LaY3Pt2 in Pmc21 by r2SCAN (remark: metallic, and in good metals electrons carry most of the heat) → bulk over shear modulus 3.37, longitudinal sound speed 3.35 km/s, transverse sound speed 1.54 km/s, mean sound speed 1.74 km/s, Debye temperature 175 K, minimum lattice thermal conductivity 0.41 W/(m K)
Co(C10H8N2)(C2O4) in C2 by r2SCAN+rVV10 → bulk over shear modulus 2.85, longitudinal sound speed 4.99 km/s, transverse sound speed 2.44 km/s, mean sound speed 2.74 km/s, Debye temperature 355 K, minimum lattice thermal conductivity 1.0 W/(m K)
AgRh₃Zn₄ in P4/mmm, No. 123 by r2SCAN (remark: metallic, and in good metals electrons carry most of the heat) → bulk over shear modulus 2.40, longitudinal sound speed 4.96 km/s, transverse sound speed 2.57 km/s, mean sound speed 2.88 km/s, Debye temperature 357 K, minimum lattice thermal conductivity 0.98 W/(m K)
AsLa₂O₂PRh₂ in P4mm, No. 99 by r2SCAN (remark: metallic, and in good metals electrons carry most of the heat) → bulk over shear modulus 2.22, longitudinal sound speed 4.72 km/s, transverse sound speed 2.50 km/s, mean sound speed 2.80 km/s, Debye temperature 319 K, minimum lattice thermal conductivity 0.79 W/(m K)
CMn₂Ti in P4/nmm, No. 129 by r2SCAN (remark: metallic, and in good metals electrons carry most of the heat) → bulk over shear modulus 1.12, longitudinal sound speed 6.95 km/s, transverse sound speed 4.44 km/s, mean sound speed 4.87 km/s, Debye temperature 632 K, minimum lattice thermal conductivity 1.7 W/(m K)
Ba₂PdSn₃ in Fmmm, No. 69 by r2SCAN (remark: metallic, and in good metals electrons carry most of the heat) → bulk over shear modulus 1.90, longitudinal sound speed 3.44 km/s, transverse sound speed 1.91 km/s, mean sound speed 2.13 km/s, Debye temperature 197 K, minimum lattice thermal conductivity 0.39 W/(m K)
BiSbF8 in P21/m by r2SCAN+rVV10 → bulk over shear modulus 2.39, longitudinal sound speed 3.23 km/s, transverse sound speed 1.67 km/s, mean sound speed 1.87 km/s, Debye temperature 230 K, minimum lattice thermal conductivity 0.62 W/(m K)
Mg₃₁NiO₃₂ in Pm3̄m, No. 221 by r2SCAN+U → bulk over shear modulus 1.25, longitudinal sound speed 9.69 km/s, transverse sound speed 6.03 km/s, mean sound speed 6.64 km/s, Debye temperature 941 K, minimum lattice thermal conductivity 2.7 W/(m K)
Pt₉TaY₂ in P4/mmm, No. 123 by r2SCAN (remark: metallic, and in good metals electrons carry most of the heat) → bulk over shear modulus 2.30, longitudinal sound speed 4.35 km/s, transverse sound speed 2.28 km/s, mean sound speed 2.55 km/s, Debye temperature 297 K, minimum lattice thermal conductivity 0.76 W/(m K)
BiMnO4 in I41md by r2SCAN+U (remark: metallic, and in good metals electrons carry most of the heat) → bulk over shear modulus 2.40, longitudinal sound speed 5.64 km/s, transverse sound speed 2.92 km/s, mean sound speed 3.26 km/s, Debye temperature 422 K, minimum lattice thermal conductivity 1.2 W/(m K)
SrMg2ZnF8 in Cmmm by r2SCAN → bulk over shear modulus 2.66, longitudinal sound speed 5.96 km/s, transverse sound speed 2.99 km/s, mean sound speed 3.35 km/s, Debye temperature 425 K, minimum lattice thermal conductivity 1.2 W/(m K)
Co₆NiY₁₂ in Im3̄, No. 204 by r2SCAN (remark: metallic, and in good metals electrons carry most of the heat) → bulk over shear modulus 2.33, longitudinal sound speed 3.82 km/s, transverse sound speed 2.00 km/s, mean sound speed 2.23 km/s, Debye temperature 232 K, minimum lattice thermal conductivity 0.53 W/(m K)